DFT results

BaLaCuS3 in P21/m, (010) surface, 4.1 Å film
functional: HSE12s
ionization energy: 5.01 eV